Simulation summary

Q: What does anisotropic Eliashberg theory in r2SCAN give for orthorhombic Nb$_3$Ag [Cmmm] (spin-orbit: if heavy)?
A: The superconducting temperature by anisotropic Eliashberg theory in r2SCAN, with any correction for spin-orbit coupling is 1.2 K.